RbAgI<sub>2</sub>(100) slab (#119), 9.0 Å film by PBEsol => VBM depth below vacuum 5.27 eV
Hf3Zr2Se10 (C2/m), sheet, 2 layers by rev-vdW-DF2 => VBM depth below vacuum 5.79 eV
Al<sub>2</sub>B<sub>2</sub>P<sub>3</sub>Sb(11-20) slab (#160), 9.1 Å film by HLE17 => VBM depth below vacuum 6.17 eV
ordered In<sub>0.5</sub>Ga<sub>0.5</sub>S(100) slab (#15), 11.7 Å film by r2SCAN => VBM depth below vacuum 5.13 eV
Mo2SSeTe2, two-dimensional crystal by LDA (remark: doubtful) => VBM depth below vacuum 5.31 eV
Hg<sub>2</sub>Zn<sub>2</sub>S<sub>3</sub>Se(010) slab (#8), 4.0 Å film by HSE06 => VBM depth below vacuum 6.52 eV
Sb6S4Te5 (Cm), sheet, 2 layers by mBEEF (remark: doubtful) => VBM depth below vacuum 5.17 eV
Ba<sub>2</sub>SrAl<sub>2</sub>As<sub>4</sub>(010) slab (#12), 4.2 Å film by HSE12s => VBM depth below vacuum 3.72 eV
tin diselenide (SnSe<sub>2</sub>) (#166), ultrathin sheet, 3 layers by MS-PBEl => VBM depth below vacuum 6.06 eV
4H-silicon carbide(10-10) slab, 8.0 Å film, hydrogen-capped by PBEsol => VBM depth below vacuum 5.01 eV
Ag<sub>2</sub>AlF<sub>5</sub>, film with its surfaces parallel to the (010) planes, about 14 Å thick (on the ordered crystal's own axes), with H for the outermost F by HSEsol => VBM depth below vacuum 6.55 eV
GaAl<sub>2</sub>N<sub>2</sub>P(11-20) slab (#156), 6.7 Å film by r2SCAN+D3(BJ) => VBM depth below vacuum 5.21 eV
TeSe<sub>2</sub> (#166), ultrathin sheet, 2 layers by PBEsol+D3(BJ) => VBM depth below vacuum 5.59 eV
SrGeOSe2 (P212121), (100) surface, 7.0 Å film by BEEF-vdW => VBM depth below vacuum 5.71 eV
GST124 (GeSb<sub>2</sub>Te<sub>4</sub>) (#160), ultrathin sheet, 1 layer by HSE06 (remark: doubtful) => VBM depth below vacuum 5.35 eV
Ca<sub>2</sub>CdSbBi(100) slab (#36), 9.3 Å film by HISS => VBM depth below vacuum 4.25 eV
Na<sub>2</sub>SrO<sub>2</sub>(11-20) slab (#164), 9.4 Å film by HSE06 => VBM depth below vacuum 4.29 eV
BeZn<sub>3</sub>Te<sub>4</sub>(100) slab (#121), 6.0 Å film by HISS => VBM depth below vacuum 5.96 eV
Sn2S3Se (C2/m), sheet, 2 layers by LDA => VBM depth below vacuum 6.30 eV
CsScCdBr6 (P312), (11-20) surface, 3.5 Å film by PBEsol => VBM depth below vacuum 6.41 eV
CaScAuTe3 (P21/m), (110) surface, 10.9 Å film by PBEsol => VBM depth below vacuum 4.51 eV
ordered In<sub>0.2</sub>Al<sub>0.8</sub>N(100) slab (#82), 10.6 Å film by HISS => VBM depth below vacuum 7.01 eV
Sr<sub>2</sub>MgSb<sub>2</sub>(100) slab (#36), 9.5 Å film by PBEsol => VBM depth below vacuum 3.71 eV
K<sub>2</sub>TlBr<sub>3</sub>(001) slab (#71), 7.0 Å film by HSE06 => VBM depth below vacuum 5.43 eV